KNaCr2Se4 (C2/m), spins ferromagnetic by HSEsol -> calculated band gap 1.47 eV
MoCrN$_2$ (#156) by rSCAN (remark: doubtful) -> density of states within about 0.2 eV of the Fermi level 0.539 states/eV per atom